According to G0W0@r2SCAN, orthorhombic Ca$_3$AsN (start: r²SCAN) has a minimum direct gap from r²SCAN-based G₀W₀ of 2.11 eV and an energy of the minimum direct gap above E$_g$ in r²SCAN-based G₀W₀ of 0.00 eV.